According to DFT (LDA), orthorhombic SrPbHf$_{2}$S$_{4}$O$_{2}$ (Imm2) (remark: doubtful: it includes the strain energy of another functional's geometry) has an energy relative to the composition-weighted average of SrPbHf$_{2}$O$_{6}$ and SrPbHf$_{2}$S$_{6}$ in their Imm2 forms of 10.23 meV atom⁻¹.

At the DFT-r2SCAN level, orthorhombic SrPbHf$_{2}$S$_{5}$O (Imm2) (remark: doubtful: the cell and its end members may not have kept one structure) shows an energy relative to the composition-weighted average of SrPbHf$_{2}$O$_{6}$ and SrPbHf$_{2}$S$_{6}$ in their Imm2 forms of 47.50 meV atom⁻¹.